Computed values

[vdW-DF2] Ba2Pd3AuSn4 in P-4m2, No. 115, Va_Sn^0 (site 1 of 3), 30-atom host supercell: DOS within ~0.4 eV of EF = 0.585 states/eV per atom
[DFT-PBEsol] Ag3GaTe4 in I-42m, No. 121, B_i^0, 32-atom host supercell: DOS within ~0.4 eV of EF = 0.459 states/eV per atom